Calculations on Ca1 O4 Rh2 in No. 62 with HSE06 hybrid DFT yield an E_form of -1.61 eV/atom.